Simulation summary

With PBEsol, we obtain for SiGe5N8 (Cc) (remark: doubtful: two programs disagree under PBEsol) an E_f of -0.34 eV atom⁻¹.
With LDA+SOC, we obtain for ordered Zr0.5Ti0.5MoSi2 (Pm, No. 6) (remark: doubtful: it includes the strain energy of another functional's geometry) an E_f of -0.58 eV atom⁻¹.
With PET-OMat-S+D3(BJ) (machine-learned potential), we obtain for ThK2I5Br (Cm, No. 8) an E_f of -1.70 eV atom⁻¹.
With HSE06, we obtain for CdSiGeO5 (C2/c) an E_f of -1.93 eV atom⁻¹.
Calculations on AgKGeCl6 (F-43m, No. 216) with HSE06 yield an E_f of -1.01 eV atom⁻¹.
With PBEsol, we obtain for SnCoSi (F-43m, No. 216) an E_f of -0.18 eV atom⁻¹.
With r2SCAN, we obtain for ordered In0.4Ga0.4Al0.2N (R3m, No. 160) an E_f of -0.52 eV atom⁻¹.
With r2SCAN-L, we obtain for W3TiCN3 (Pmm2, No. 25) an E_f of -0.70 eV atom⁻¹.